spinel iron chromite; vdW-DF-cx; bulk modulus: 191 GPa; vs observed: bulk modulus = 203.3 GPa (chromite, spinel, single crystal, 298 K, adiabatic)